HSE06+D3 gives C<sub>7</sub>H<sub>8</sub>N<sub>4</sub>Te in P2<sub>1</sub> a calculated lowest direct bandgap of 2.467 eV.